Calculated properties

An oxygen-for-nitrogen substitution (next to 1 Hf and 5 Ti) in ordered Hf0.4Ti0.6N [I4/mmm, no. 139] (20% O doping) was studied in LAK, where its density of states within about 0.4 eV of the Fermi level equals 0.412 states/eV per atom. Within PBE, a (11-20) slab of C2SiW [P63mc, no. 186] (t_film = 7.8 Å) is found to have a surface energy of 1.90 J/m2. A (110) slab of L10 FeNi (t_film = 8.9 Å) was studied in PBE, where its work function equals 4.56 eV. Within HSE06@PBE, a (11-20) slab of wurtzite Si0.5Ge0.5 [P63mc, no. 186] (5.9 Å slab, dangling bonds saturated with H) is found to have a calculated band gap of 2.84 eV. When Si0.5Ge0.5 (alloy, amorphous) is measured, the optical gap is 1.43 eV (film, hydrogenated a-Si,Ge:H, about 50 at.% Ge, magnetron sputtered, Tauc plot).